DFT results

Compound  Space group  Case  Method  Maximum first-shell bond length around arsenic [Å]  ε_zz (z normal to the (001) plane) [%]
monoclinic Be2Sn2P3As  C2  -1.2% biaxial strain in the (001) plane  r²SCAN  2.270  0.764